Calculated properties

With DFT (r2SCAN), we obtain for InZrRh2 (I4/mmm) an electrons per atom (filled shells, In 5p) of 2.2 and a band centre from the Fermi level (filled shells, In 5p) of -3.48 eV. Calculations on Ga4Pd7La3 (C2/m) with DFT (r2SCAN) yield an electrons per atom (filled shells, La 5d) of 2.1, a band centre from the Fermi level (filled shells, La 5d) of -2.81 eV, an electrons per atom (filled shells, La 4f) of 0.2, a band centre from the Fermi level (filled shells, La 4f) of -2.17 eV, an electrons per atom (filled shells, Pd 4d) of 9.2 and a band centre from the Fermi level (filled shells, Pd 4d) of -3.24 eV. With DFT (r2SCAN), we obtain for BiSn2Au4Sb (I4/mmm) an electrons per atom (filled shells, Au 5d) of 9.6, a band centre from the Fermi level (filled shells, Au 5d) of -4.79 eV, an electrons per atom (filled shells, Sn 5s) of 1.8, a band centre from the Fermi level (filled shells, Sn 5s) of -6.96 eV, an electrons per atom (filled shells, Sn 5p) of 2.5 and a band centre from the Fermi level (filled shells, Sn 5p) of -3.35 eV. With DFT (r2SCAN), we obtain for InAg8Cu2 (C2/m) an electrons per atom (filled shells, In 5p) of 2.6 and a band centre from the Fermi level (filled shells, In 5p) of -3.38 eV.